Calculated properties

| formula | symmetry | system | method | remark | result |
|---|---|---|---|---|---|
| am-Al2O3 with a surface F concentration of 7.2 at./nm² | - | C atom (bonded to 2 F and C; C-F 1.30 Å, C-C 1.34 Å) of intact adsorbed hexafluorobutadiene, at a coverage of 0.90/nm² | PBEsol ΔSCF on r²SCAN+rVV10 geometries | not checked against measurements; one small patch, and a learned potential made the glass; the surface is metastable, as it has a lower form | ΔBE(C 1s) vs. C bonded to 2 F and C in C4F6(g) 0.27 eV |
| Rh | Fm-3m | solute Cu on the (111) surface, unreconstructed, with the B step (close-packed, with a triangular microfacet), on the vicinal (332) surface with terraces 12.3 Å wide, one Cu per 8.0 Å of step, with Cu in place of a step-edge Rh atom | DFT (PBEsol) | converged only to about 0.04 eV | work-function shift Δφ with respect to the clean surface 0.05 eV |
| clean GaSb(110) | - | reaction Si2H6(g) → SiH3* + SiH3* (dissociative adsorption; SiH3 goes to the Sb atom and SiH3 to the Ga atom) at two bonded surface atoms (bare Ga and bare Sb), 1.58 nm² cell | transition-state theory on r²SCAN+rVV10 | this method missed its lab check on barriers | base-10 logarithm of the per-site rate (s⁻¹, per free site) of barrier crossing from the gas at 1 Torr and 400 °C -5.8; base-10 logarithm of the per-site rate (s⁻¹, per free site) of barrier crossing from the gas at 1 Torr and 550 °C -4.3; base-10 logarithm of the per-site rate (s⁻¹, per free site) of barrier crossing from the gas at 1 Torr and 700 °C -3.3; log10(k/s⁻¹) from the adsorbed state at 400 °C 1.0; log10(k/s⁻¹) from the adsorbed state at 550 °C 3.1; log10(k/s⁻¹) from the adsorbed state at 700 °C 4.5 |
| 2×1-reconstructed Ge(001), otherwise H-terminated | - | reaction I* + H* → HI(g) (recombinative desorption) at the two atoms of one dimer (Ge-I and Sn-H), 2.56 nm² simulation cell | transition-state theory on RPBE//r²SCAN+rVV10 | r2SCAN+rVV10 missed its lab check on barriers; the products lie above the transition state | log10 of the rate constant in s⁻¹ at 300 °C 2.4; log10 of the rate constant in s⁻¹ at 400 °C 4.0; log10 of the rate constant in s⁻¹ at 500 °C 5.3 |
| shorted FeCAP made of (001)-oriented Pca21 ZrO2 and Mo(110) electrodes | - | single-domain ferroelectric 10 cation planes thick, misfit taken up by straining bcc Mo, abrupt interfaces, taking P = 0 for cubic fluorite | r²SCAN+rVV10 | this method missed its lab check; includes any change in the interface's bonding | switching-induced shift of the electron injection barrier (P away from minus toward the electrode) 0.03 eV; effective screening length 0.003 angstrom |
| N3≡Ga• dangling bond near the SiO2/Al0.25Ga0.75N polar-face interfaces | - | 0.6 Å into the Al0.25Ga0.75N from interface 1, the metal face, (0001), of Al0.25Ga0.75N against SiO2, total charge 0, reaction: among the atoms of Ga-H + HCl, a step that breaks Ga-O, Ga-H and Cl-H and forms Al-Cl and H-H | RPBE | one path at one site in one model; a more direct path may be much lower; an end point may not be fully relaxed; may include a change elsewhere in the stack; more than one step, with one saddle converged; not checked against measurements | ΔE_TS relative to a lone neutral passivated DB and HCl gas 1.74 eV |
| cubic BN (F-43m) containing 1.3×10²¹ cm⁻³ substitutional Sn on B sites (1.56% site fraction) | - | neutral dopants on a regular lattice, r2SCAN cell of the dopant-free crystal, SOC off | HSE06 on r²SCAN geometries | this method missed its lab check | Fermi energy measured from the top of the valence band 6.124 eV; optical effective mass of the conduction electrons 0.418 m_0; ħω_p 2.09 eV |
| alpha-cristobalite SiO2 (101) surface carrying 4.9 × 10¹⁴ single silanols/cm² | - | loss peak (mostly the O-H stretch of weakly hydrogen-bonded OH bonded to Si) in the infrared difference spectrum (after less before, reacting groups only, field normal to the surface, 20 cm-1 line width) of the step O-SiMe3* + Si2Cl6 → O-Si(SiCl3)Cl2* + SiMe3Cl (earlier: SiMe3(NMe2) binds at O-H and loses NMe2 as HNMe2; SiCl3 = trichlorosilyl), slab model with a cell area of 1.6 nm² | r²SCAN+rVV10 | such values missed their lab check in r2SCAN+rVV10; the product may have lower forms | harmonic vibrational frequency 3692 1/cm |
| amorphous mixed oxide of indium, gallium and zinc in the atomic proportions 1:4:1 | - | O atom (neighbours Ga at 1.85 Å (which has 4 O), Zn at 1.98 Å (4 O), In at 2.11 Å (6 O); 2.54 Å from the defect) at an O vacancy holding one H (charge +1; as H on metal; the missing O was bonded to 2 Ga and 1 Zn; nearest metals Ga at 1.9 Å, Ga at 1.9 Å, Zn at 2.3 Å, Zn at 3.6 Å and Zn at 3.7 Å) | HSE06 on r²SCAN geometries | such values missed their lab check; a learned potential made the glass | ¹⁷O quadrupolar coupling constant C_Q 4.91 MHz; EFG asymmetry parameter η 0.85 |
| a-Ga-Zn-O (cation ratio Ga:Zn = 5:1) | - | O atom (bonded to 2 Ga and 1 Zn; 3.56 Å from the defect) at an O vacancy holding one H (charge +1; as H on metal; the missing O was bonded to 3 Ga; nearest metals Ga at 1.9 Å, Ga at 2.0 Å, Ga at 2.3 Å, Ga at 3.4 Å and Ga at 3.4 Å) | HSE06 on r²SCAN geometries | such values missed their lab check; a learned potential made the glass | ¹⁷O quadrupolar coupling constant C_Q 4.31 MHz |
| monoclinic ZrO2 | P21/c | Ir on Zr's site, charge +2, spin 3/2, about C1 symmetry, nucleus: O with 1 Ir at 1.94 Å and 3 Zr at 2.29 to 2.67 Å, 1.94 Å from the atom with the most spin | PBEsol on HSE06 geometries | - | isotropic ¹⁷O hyperfine constant A_iso -3.13 MHz; anisotropic part b of the ¹⁷O hyperfine interaction (A∥ = a_iso + 2b) 6.37 MHz; nuclear quadrupole coupling constant of ¹⁷O -3.90 MHz; Voronoi atomic spin population ρ 0.247 electrons |
| the gas-phase reaction LaCp2Cl → LaCp2 + Cl | - | - | a collision-limit estimate on ωB97M(2)//PBE0-D3(BJ) | not checked against measurements | upper-limit estimate of log10(k_∞ / s⁻¹) at T = 200 °C -41.0; upper-limit estimate of log10(k_∞ / s⁻¹) at T = 300 °C -30.9; upper-limit estimate of log10(k_∞ / s⁻¹) at T = 400 °C -23.8 |
| Ir(111), with a quarter layer of O in fcc hollows (2×2) | - | reacted GaCl3 (split into Cl2Ga (on Ir) and Cl (on Ir)), coverage 0.98 per nm² | r²SCAN on r²SCAN+rVV10 geometries | other products may be lower | Φ_(surface+adsorbate) 6.18 eV |
| H:Si(100)-2×1 with both atoms of every dimer singly terminated | - | reaction Si-H* + Ta(NtBu)(NEt2)3 → Si-Ta(NtBu)(NEt2)2* + HNEt2 (ligand exchange on a hydrogen-ended surface), computational cell spanning 1.18 nm^2 | RPBE//r²SCAN+rVV10 | not checked against measurements | overall E_a (max. rise from any state to a later state, incl. desorption) 1.95 eV |
| α-AlF3(01-12), six-coordinated site | - | reaction Al(CH3COO)* + 2 F* → Al vacancy + AlF2(CH3COO)(g) at a top Al atom (originally bonded to 6 F), in-plane supercell area: 1.92 nm2 | rev-vdW-DF2//r²SCAN+rVV10 | not checked against measurements | etch product desorption energy 5.53 eV |
| reactant-complex minimum on the gas-phase potential energy surface for the protolysis Ga(CH3)3 + HN(CH3)2 → Ga(N(CH3)2)(CH3)2 + CH4 | - | 2S+1 = 1 | PBE0-D3(BJ)//ωB97X-D3(BJ) | not checked against measurements | 298 K enthalpy referenced to the isolated reactants -86.2 kJ/mol |
| hydroxylated bixbyite Y2O3(111), with 3.1 bridging OH per nm² | - | surface Y atom (bonded to 5 O, and to Cl of the adsorbate; 1.2 Å below the adsorbate-free surface's top heavy atom) beside reacted MoO2Cl2 (split into ClMoO2 (on O and Y) and Cl (on Y)), coverage 0.52 per nm² | r²SCAN on r²SCAN+rVV10 geometries | other products may be lower | ground-state partial charge on Y from Bader analysis 2.18 e; Y Bader charge (core-hole state, incl. hole charge) 2.49 e |
| reaction Al(MeCp)* → Al* + (MeCp)* on Al-terminated D023-ZrAl3(110) | - | - | r²SCAN+rVV10//rev-vdW-DF2 | the same calculation in rev-vdW-DF2 missed its lab check; DFT didn't follow the whole path | activation energy from the adsorbed reactant 0.76 eV; E_a,app (from the gas-phase reactant) -1.48 eV |
| Mo((CH3)3CN)2(N(CH3)2)2/Si2H6 thermal ALD of Mo5Si3 on the Si-terminated Mo5Si3(110) surface | - | doses: 10 Pa for 2 s then 100 Pa for 10 s, with 5 s purges | a mean-field microkinetic model on r²SCAN+rVV10//rev-vdW-DF2 (worse than guessing on published processes) | this model missed its lab check; growth from the precursor alone may be false; the model has no sink for the precursor's carbon, so any that stays limits growth; saturation is unsure, as dense layers rebuild the surface; no growth of Mo5Si3, with solid SiC favoured; that may be false, as this functional puts deposition too far uphill | net Mo atom uptake per ALD cycle at 100 °C 0.00 atoms/nm²; net Si atom uptake per ALD cycle at 100 °C 0.00 atoms/nm²; net Mo atom uptake per ALD cycle at 200 °C 0.00 atoms/nm²; net Si atom uptake per ALD cycle at 200 °C 0.00 atoms/nm² |
| reaction Ru(chd)(CO)3* → Ru(chd)(CO)2* + CO* on Ru(10-15) precovered with 11.8 H per nm² | - | 1.69 nm² cell, chd: 1,3-cyclohexadiene | harmonic transition-state theory on RPBE//rev-vdW-DF2 | no saddle, as the path falls straight to the products; may be too fast, as any rise to the separated fragments isn't counted | log10 of the reactive sticking coefficient at 300 °C, neglecting site blocking by the layer -14.0 |
| amorphous mixed oxide of indium, gallium and zinc in the atomic proportions 4:1:1 | - | O atom (bonded to 3 In and 1 Ga; 3.22 Å from the defect) at an O vacancy (charge +2; the missing O was bonded to 4 In; nearest metals In at 2.2 Å, In at 2.5 Å, In at 2.5 Å, In at 2.6 Å and In at 3.1 Å) | DFT (r2SCAN) | such values missed their lab check; a learned potential made the glass | ¹⁷O quadrupolar coupling constant C_Q -2.98 MHz; EFG asymmetry parameter η 0.82 |
| PtCl(CO)2 + GeH3Cl abstraction channel of the gas-phase PtCl2(CO)2 + GeH3 reaction | - | - | CCSD(T)//ωB97X-D3(BJ) | the same calculation in ωB97M-V missed its lab check on transition metals' reaction enthalpies; strong spin-orbit coupling is left out | enthalpy of reaction at 298 K -80.0 kJ/mol |
| a-Ga-Zn-O (cation ratio Ga:Zn = 1:5) | - | Ga atom (with a share of the trapped electrons; neighbours O at 1.89, 1.90 and 1.90 Å; nearest metal Zn at 2.42 Å; 1.62 Å from the defect) at an O vacancy (charge 0; the missing O was bonded to 1 Ga and 3 Zn; nearest metals Zn at 1.6 Å, Ga at 1.6 Å, Zn at 2.4 Å, Zn at 2.4 Å and Ga at 3.2 Å) | HSE06 ΔSCF on r²SCAN geometries | not checked against measurements; a learned potential made the glass | XPS chemical shift ΔE_b of the Ga 2p level relative to its mean in the defect-free film -0.37 eV |
| HZO | Pc, No. 7 | Hf-site Cr, polar orthorhombic phase, Hf and Zr in alternate (001) planes, charge -1, spin 3/2, about C1 symmetry, nucleus: Zr with 7 O at 2.04 to 2.27 Å, 3.36 Å from the atom with the most spin | DD-PBE0 on HSE06 geometries | - | Voronoi atomic spin population ρ 0.002 electrons |